Computed values

[HSE06 hybrid DFT] BaMoAsO6 (#149): volume per atom = 14.4 Å³/atom
[r2SCAN meta-GGA] WMo2S5Se (P3m1): calculated smallest valence-to-conduction band gap at the same k-point = 1.251 eV
[DFT (PBEsol)] In3Al4P3As4 (#160): incompressibility = 69 GPa
[SevenNet-l3i5 (machine-learned potential)] Ni3InSn2 (P6/mmm): elastic stiffness coefficient c44 = 33.54 GPa, isotropic Poisson ratio (VRH) = 0.356, polycrystalline longitudinal elastic wave velocity vl = 4.339 km/s, aggregate shear-wave velocity VS = 2.049 km/s, θD^el = 264.1 K
[PET-OMat-S (machine-learned potential)] La2CuZnAl6 (P4mm): lowest zone-center optical phonon frequency (negative if imaginary) = 80.44 cm⁻¹
[EAM (force field)] TaPt2 (#71), under 3 GPa pressure (remark: doubtful: it relaxed to a cell whose proportions differ from the given one's by over 8%): lowest zone-center optical phonon frequency (negative if imaginary) = 58.51 cm⁻¹
[DFT (PBEsol)] NbV4W (#216) (remark: without LO-TO splitting): highest phonon wavenumber at q = 0 (without LO–TO splitting) = 417 cm⁻¹
[DFT (PBEsol)] V3IrPt2 (#12): incompressibility = 282 GPa